Task: estimate the DFT (r2SCAN) result for a substitutional sulfur atom (S(Si)) in Si-I (q = +1, spin S = 1/2).
Answer: distance of the sulfur atom from its nominal lattice position 0.01 angstrom